La3CoSn7 (Amm2) by r2SCAN → bulk resistivity times mean free path along the axis where the product is largest 92.1 ×10⁻¹⁶ Ω m²
intermetallic Ca5LaMg6 (Immm, No. 71) by r2SCAN → bulk resistivity times mean free path along the axis where the product is largest 20.7 ×10⁻¹⁶ Ω m²
Y2Pt4AuGe3 (P-4m2) by r2SCAN → bulk resistivity times mean free path along the axis where the product is largest 28.8 ×10⁻¹⁶ Ω m²
Hf2Zr4C3P3 (C2/c, No. 15) by r2SCAN → bulk resistivity times mean free path along the axis where the product is largest 82.7 ×10⁻¹⁶ Ω m²
Ag3MnCl2F6 (C2/m, No. 12) by r²SCAN+U → bulk resistivity times mean free path along the axis where the product is largest 133 ×10⁻¹⁶ Ω m²
intermetallic BaPdIn2 (Cmcm, No. 63) by r2SCAN → bulk resistivity times mean free path along the axis where the product is largest 21.6 ×10⁻¹⁶ Ω m²
Fe3Nb(PO4)6 (R3) by r²SCAN+U → bulk resistivity times mean free path along the axis where the product is largest 353 ×10⁻¹⁶ Ω m², transport spin polarisation -100 %
intermetallic SrAg2InGa (Imm2, No. 44) by r2SCAN → bulk resistivity times mean free path along the axis where the product is largest 17.1 ×10⁻¹⁶ Ω m²
intermetallic Ca3Rh2Ga4 (C2/m, No. 12) by r2SCAN → bulk resistivity times mean free path along the axis where the product is largest 37.9 ×10⁻¹⁶ Ω m²
La8CoRuPt2 (P2/m) by r2SCAN → bulk resistivity times mean free path along the axis where the product is largest 34.5 ×10⁻¹⁶ Ω m²
palladium copper selenide Pd8Cu2Se (Immm, No. 71) by r2SCAN → bulk resistivity times mean free path along the axis where the product is largest 15.6 ×10⁻¹⁶ Ω m²
zirconium zinc nitride Zr6ZnN (P-1, No. 2) by r2SCAN → bulk resistivity times mean free path along the axis where the product is largest 28.2 ×10⁻¹⁶ Ω m²
intermetallic Mg4Pd3Au2 (C2/m, No. 12) by r2SCAN → bulk resistivity times mean free path along the axis where the product is largest 13.5 ×10⁻¹⁶ Ω m²
intermetallic MoRh4Pt4 (I4/mmm, No. 139) by r2SCAN → bulk resistivity times mean free path along the axis where the product is largest 7.89 ×10⁻¹⁶ Ω m²
mercury platinum selenide HgPt2Se3 (P-3m1, No. 164) by r2SCAN → bulk resistivity times mean free path along the axis where the product is largest 121 ×10⁻¹⁶ Ω m²
Ba3Mg4In2 (C2/m) by r2SCAN → bulk resistivity times mean free path along the axis where the product is largest 31.1 ×10⁻¹⁶ Ω m²
intermetallic Ti2Pd2Sn (R-3m, No. 166) by r2SCAN → bulk resistivity times mean free path along the axis where the product is largest 29.3 ×10⁻¹⁶ Ω m², transport spin polarisation 61 %
intermetallic La6RuGa3 (P21/c, No. 14) by r2SCAN → bulk resistivity times mean free path along the axis where the product is largest 43.1 ×10⁻¹⁶ Ω m²
BaAg2Sn2 (C2/m) by r2SCAN → bulk resistivity times mean free path along the axis where the product is largest 19.1 ×10⁻¹⁶ Ω m²
Y2Ir5B4 (Fmmm) by r2SCAN → bulk resistivity times mean free path along the axis where the product is largest 30.4 ×10⁻¹⁶ Ω m²
intermetallic Sr2CaPd4Sn3 (P-4m2, No. 115) by r2SCAN → bulk resistivity times mean free path along the axis where the product is largest 34.8 ×10⁻¹⁶ Ω m²
Hf5Co4Ru (P4/mmm) by r2SCAN → bulk resistivity times mean free path along the axis where the product is largest 23.0 ×10⁻¹⁶ Ω m², transport spin polarisation 51 %
intermetallic LaPt2Zn5 (Immm, No. 71) by r2SCAN → bulk resistivity times mean free path along the axis where the product is largest 19.5 ×10⁻¹⁶ Ω m²
intermetallic CrNiRuRh (Pmmm, No. 47) by r2SCAN → bulk resistivity times mean free path along the axis where the product is largest 9.74 ×10⁻¹⁶ Ω m², transport spin polarisation -25 %